compound  space group  system  functional  remark  result
unimolecular decomposition of isolated SnOBr2⁺ to Br and a rearranged SnOBr⁺ ion  -  -  ωB97M-V//ωB97X-D3(BJ)  not checked against measurements  D(0 K) 0.99 eV
methylated amorphous SiO2 as a model for SiOCH, with 2.8 Si–CH3 nm⁻² and 1.4 OH nm⁻²  -  reaction O-H* + Hf(OiPr)4 → O-Hf(OiPr)3* + iPrOH (Hf(OiPr)4 = tetraisopropoxohafnium), in-plane cell area 1.45 nm², pressure of the gas 10 Pa  transition-state theory on ωB97M-V//r²SCAN+rVV10  r2SCAN+rVV10 missed its lab check on sticking probabilities; one patch of a glass that a learned potential made; the slab may have a lower form  kB T² d ln k/dT for the reaction from the adsorbed state at 250 °C 0.20 eV; log10[k(250 °C)/s⁻¹] for the adsorbed precursor state reacting 11.1; log10 of the back-reaction rate constant in s⁻¹ at 250 °C 6.7; log10 of the reactive uptake coefficient at 250 °C 0.0
the gas-phase dissociative ionization e⁻ + InMe(vinyl) → In(vinyl)⁺ + CH3 + 2 e⁻  -  -  CCSD(T)//ωB97X-D3(BJ)  not checked against measurements  0 K thermochemical limit for the reaction 8.57 eV
gas-phase electron-impact dissociative ionization PO2F + e⁻ → F⁺ + PO2 + 2e⁻  -  -  PBE0-D3(BJ)//ωB97X-D3(BJ)  not checked against measurements  0 K thermochemical limit for the reaction 22.43 eV
the reaction Rh(CH2CHCHCH2)(Cp)* + O* → Rh(cyclo[CCHCHCHCH])(CH2CHCHCH2)* + OH* on Rh(211)  -  -  harmonic transition-state theory on r²SCAN+rVV10//rev-vdW-DF2  the same calculation in rev-vdW-DF2 missed its lab check on barriers; DFT didn't follow the whole path; the slab's lower magnetic state isn't used  log10 of the forward rate constant in site⁻¹ s⁻¹ at 200 °C and unit coverages -3.8; log10 of the forward rate constant in site⁻¹ s⁻¹ at 300 °C and unit coverages -0.9; log10 of the forward rate constant in site⁻¹ s⁻¹ at 400 °C and unit coverages 1.2; 300 °C reverse rate constant per site at unit coverages, log10(k/s⁻¹) -11.0
Zr-substitutional S in freestanding ML 1T-ZrS2  -  -  r²SCAN+rVV10  the carrier is lower when delocalised; one charge is never the lowest in HSE06 (negative U); such values missed their lab check  trap level Et − Ev (1+/0) -0.57 eV; donor ionization energy (1+/0) 2.10 eV; Fermi-level position of the +1/0 charge-state transition, with the vacuum level as zero -7.37 eV
the reaction RuO(chd)* → Ru(chd)* + O* on Ru(10-11)  -  chd: 1,3-cyclohexadiene  r²SCAN+rVV10//rev-vdW-DF2  the same calculation in rev-vdW-DF2 missed its lab check  energy barrier for the surface reaction from the adsorbed initial state 0.47 eV
gaseous CaMe2  -  -  PBE0-D3(BJ)  -  dipole moment μ 4.92 D; highest occupied molecular orbital (HOMO) energy -5.28 eV; calculated energy difference between the LUMO and the HOMO 3.71 eV; E_ZPVE 170.6 kJ/mol; S⦵(298 K) 336 J/(mol K); harmonic wavenumber of the strongest infrared band 3053 cm-1
β-silicon nitride  -  Sb_Si center, spin magnetic moments of 0 and 1 μB in charge states -1 and -2, respectively  r2SCAN  it has rearranged away from the named sites; such barriers missed their lab check, and real ones can be far lower  classical activation energy for electron capture at charge -1, from the CC diagram 0.03 eV; Eb (Marcus), electron capture, q = -1 0.03 eV
4H-SiC  P63mc  S on C's site, 4H polytype, hexagonal (h) C site, neutral, 1e20 defects/cm³, averaged over directions  r²SCAN + T-matrix and Boltzmann transport  this method missed its lab check  lattice thermal conductivity at 300 K with defect scattering from the mass difference only 342 W m-1 K-1; κL (300 K, defect IFC perturbation only) 272 W m-1 K-1
Si-N bond-breaking reaction in wet etching of silicon nitride by aqueous HF plus H3O⁺ (cluster model SiF3-NHSiH3)  -  3 more waters included explicitly, 1 mol dm⁻³ etchant with its components already associated, proceeds associatively  r²SCAN-D4/SMD//B3LYP-D4  this method missed its lab check  ΔG of the reactant complex vs. separated reactants (25 °C) 23.5 kJ/mol; ΔG of the first intermediate (adduct) vs. separated reactants at 25 °C 22.5 kJ/mol; Gibbs free energy of the second intermediate (adduct) relative to the separated reactants at 25 °C -24.7 kJ/mol
wurtzite AlN  P63mc  B on Al's site next to interstitial H, charge -1, Cs symmetry, local vibrational mode: the 2nd highest of 5, a bend or wag of H across its bond to B  RPBE at r²SCAN's lattice  -  harmonic vibrational frequency 1641 cm-1
Au_5 cluster adsorbed on Cu(111)  -  no reaction with the surface  PBEsol  the same calculation in r2SCAN+rVV10 missed its lab check; a larger cell may hold a lower, longer shape  energy of the heaped or upright form less the flat-lying form 0.51 eV
anatase TiO2(101), initially without adsorbates, modified by swapping 1.7 O per square nanometre for 2 Br apiece  -  1.16 nm² supercell  r²SCAN+rVV10  -  mean Bader charge before modification of surface Ti bonded to 1 Br of the added atoms 2.31 e; ⟨q_Bader⟩ after modification, surface Ti coordinated by 1 added Br 2.27 e; mean Ti–O back-bond length before modification, for back bonds that stay intact, surface Ti bonded to 1 of the added Br 1.950 Å; average length of the unbroken Ti–O back bonds after surface modification, for surface Ti atoms with 1 added Br attached 1.940 Å
fluorinated monoclinic HfO2(-111), with 18.3 F per nm²  -  ligand transfer F* + BCl3 → Cl* + BFCl2, which hands Cl to a top Hf atom (originally bonded to 5 F and 3 O), 1.31 nm² cell  transition-state theory on RPBE//r²SCAN+rVV10  r2SCAN+rVV10 missed its lab check on barriers; a lower path may exist; a surface atom is also pulled from its site; the starting site has a lower form; the surface is metastable, as it has a lower form  lg(r/s⁻¹) per free surface site at 150 °C, starting from the gas at a pressure of 1 Torr -9.7; lg(r/s⁻¹) per free surface site at 250 °C, starting from the gas at a pressure of 1 Torr -7.6; lg(r/s⁻¹) per free surface site at 350 °C, starting from the gas at a pressure of 1 Torr -6.1
amorphous Al2O3 with 7.2 OH/nm²  -  reaction O-H* + MoO2Cl2 → O-MoO2Cl* + HCl at a full inhibitor layer of CF3COOH (bound by CF3COOH + OH* → C2O2F3* + H2O; 3.6 per nm²), surface cell area 1.11 nm²  r²SCAN+rVV10  not checked against measurements; one patch of a glass that a learned potential made; other bonds change too; the slab has a lower form  energy change of reaction from isolated reactants to adsorbed products -0.19 eV; energy of the separated products relative to the separated reactants 0.13 eV